{"compound": "MgSb2Zr", "space_group": "P-3m1", "system": "Ag incorporated on the Mg sublattice (Ag_Mg), 1/9 substitution", "method": "r²SCAN+SOC", "density of states within about 0.4 eV of the Fermi level [states/eV per atom]": 0.304}
{"compound": "CoFe3Mn", "space_group": "Cm", "method": "HSE06", "density of states within about 0.4 eV of the Fermi level [states/eV per atom]": 0.408, "spin polarisation near the Fermi level [%]": -51.25, "largest spin moment on one atom [μB]": 3.393}
{"compound": "Mo2HfTaC2N2", "space_group": "C2/m", "method": "r²SCAN+rVV10", "density of states within about 0.4 eV of the Fermi level [states/eV per atom]": 0.428}
{"compound": "Fe2Zr3Si4", "space_group": "C2/m", "system": "Ti substituting for Zr (13-fold site), 1 in 9", "method": "r2SCAN", "density of states within about 0.4 eV of the Fermi level [states/eV per atom]": 0.524}
{"compound": "ScSe3Zr", "space_group": "P-6c2", "method": "r2SCAN", "density of states within about 0.4 eV of the Fermi level [states/eV per atom]": 0.280, "shear modulus (Hill average) [GPa]": 36.08, "Young's modulus (Hill average) [GPa]": 86.18, "elastic constant C11 [GPa]": 78.87, "elastic constant C12 [GPa]": 25.14, "elastic constant C13 [GPa]": 21.83}
{"compound": "SeTa3Te7W", "space_group": "Cm", "method": "r²SCAN+rVV10", "remark": "doubtful: the cell's symmetry or starting geometry may have kept it from a lower structure", "density of states within about 0.4 eV of the Fermi level [states/eV per atom]": 0.540}
{"compound": "As2BaCuMg", "space_group": "I-4m2", "system": "neutral vacancy on the Ba sublattice (V_Ba), calculated in a cell of 25 atoms", "method": "r2SCAN", "density of states within about 0.4 eV of the Fermi level [states/eV per atom]": 0.546}
{"compound": "BaCu3S3", "space_group": "R-3", "system": "neutral S-on-Cu antisite, 28-atom cell", "method": "r2SCAN", "density of states within about 0.4 eV of the Fermi level [states/eV per atom]": 0.612}
{"compound": "Al13Mg3", "space_group": "Amm2", "system": "Mn incorporated on the Mg sublattice (Mn_Mg) (next to 10 Al and 2 Mg), 1/6 substitution", "method": "HSE06", "density of states within about 0.4 eV of the Fermi level [states/eV per atom]": 0.319, "spin polarisation near the Fermi level [%]": 1.06, "net spin moment of the cell [μB]": 3.757, "largest spin moment on one atom [μB]": 4.178}
{"compound": "hexagonal OZr", "system": "Sb incorporated on the Zr sublattice (Sb_Zr) (6-fold site), Sb doping level: 5.56%", "method": "PBEsol", "density of states within about 0.4 eV of the Fermi level [states/eV per atom]": 0.120}
{"compound": "GaGeSnY2", "space_group": "P21/m", "system": "Al incorporated on the Ga sublattice (Al_Ga), 1/6 substitution", "method": "PBEsol", "density of states within about 0.4 eV of the Fermi level [states/eV per atom]": 0.542}
{"compound": "Mg3Ag2Ga9", "space_group": "Immm", "method": "r2SCAN", "density of states within about 0.4 eV of the Fermi level [states/eV per atom]": 0.258}